DFT results

crystal	symmetry	system	theory	remark	surface energy σ [J/m^2]
Pd8P	I4/mmm	(301) surface	DFT (r2SCAN)	perhaps lowered by a distortion	1.1